optB88-vdW on rev-vdW-DF2 geometries predicts that an ordered monolayer of the phosphonic acid C12H27O3P (R-PO(OH)2 → RPO3H* + ½ H2, R = dodecyl) on bare CoSi2(111), ending in a Si-Co-Si trilayer (4.1 × 10¹⁴ molecules/cm², 2 per cell) (remark: this kind of calculation missed its lab check; such changes were mostly too negative; noisy by about 0.05 eV; a proton has passed between the heads, so the equation gives their average form; includes a rearrangement of the surface) has a change in work function on coating of -3.07 eV.
BEEF-vdW on rev-vdW-DF2 geometries predicts that an ordered monolayer of the thiol C7H8S (R-SH → RS* + H*, R = benzyl, H* on a surface anion) on bare AlN(10-10) (2.59 molecules per nm², 2 per cell) (remark: this kind of calculation missed its lab check; such changes were mostly too negative) has a change in work function on coating (the step in the vacuum level, with no band bending) of -0.82 eV.
rev-vdW-DF2 gives an ordered monolayer of the alkyne C10H18 (R-C≡CH → RCC* + ½ H2, R = octyl) on clean RuAl(110) surface (3.19 × 10¹⁴ molecules/cm², 2 per cell) (remark: this kind of calculation missed its lab check; r2SCAN+rVV10's magnetism here may be an artefact; such changes were mostly too negative) a change in work function on coating of -1.06 eV.
BEEF-vdW on rev-vdW-DF2 geometries gives an ordered monolayer of the alkyne C12H5F17 (R-C≡CH → RCC* + ½ H2, R = 1H,1H,2H,2H-perfluorodecyl) on pristine Ag(111) (3.47 × 10¹⁴ molecules/cm², 1 per cell) (remark: this kind of calculation missed its lab check; such changes were mostly too negative) a change in work function on coating of 0.57 eV.